compound & space group & functional & volume [Å3/atom] \\
\hline
ScInGa2Se6 & Imm2 & r²SCAN & 25.2 \\
K2LiScBr6 & I4/m & r²SCAN & 29.6 \\
SrCuTeO6 & P-31c & PBEsol & 13.5 \\
Ba2Cu2Cd2O5 & C2/m & SevenNet-0 (machine-learned potential) & 16.0 \\